compound  space group  system  functional  remark  result
CrGe  P6/mmm  (10-10) surface, 10.0 Å film  LDA  doubtful: it includes the strain energy of another functional's geometry  surface energy 2.11 J/m2
serrabrancaite (H2MnPO5)  -  -  PBEsol+DMFT  not the ground state  largest lasting moment of a d shell in the paramagnet 3.920 μB; largest instantaneous moment of a d shell 3.993 μB
ScGa3Al3N7  Cm, #8  v_Al (q = 0) (site 3 of 3), 42 atoms per supercell, pure elements as reference  PET-OMat-S+D3(BJ) (machine-learned potential)  -  defect formation energy 9.49 eV
full-Heusler TiMn2Ge  Fm-3m  (110) surface, 6.1 Å film  r²SCAN  doubtful  work function 4.46 eV
FeCo3Ni2  P-1, #2  -  r²SCAN  -  volume 10.9 Å³/atom
(11-20) Cs2LiCrBr6 surface  P-3m1, #164  thickness t = 11.2 Å  BLYP  -  net moment 0.30 μB/atom
HfTaW2Si2  Fmm2, #42  Ti_W, Ti doping level: 12.5%  vdW-DF2  -  density of states within about 0.4 eV of the Fermi level 0.668 states/eV per atom
(0 1 0) PbSnS2 surface  C2/m, #12  thickness t = 8.2 Å  r²SCAN  -  mean distance to the nearest neighbour 2.644 Å; distance between the film's outermost nuclei 6.508 Å; shortest distance between two atoms 2.581 Å